First-principles data

1. free-standing SnO₂(101) thin film (rutile, P42/mnm, 6 cation layers), with 1 NH3 taken up on each face per 27 Å² cell: r2SCAN+rVV10 (remark: not checked against measurements) surface stress along the cell's 4.75 Å edge (positive if tensile) 1.81 N/m, surface stress perpendicular to the cell's 4.75 Å edge (positive if tensile) 1.46 N/m, magnitude of the shear surface stress along the cell's 4.75 Å edge 0.00 N/m